Simulation summary

Compound & Space group & Method & Wavenumber of the lowest-lying optical phonon at the Brillouin zone centre (negative if imaginary) [1/cm] \\
\hline
tetragonal ZnPb$_{2}$ & I4/mcm & PET-OMAD-S (machine-learned potential) & 34.62 \\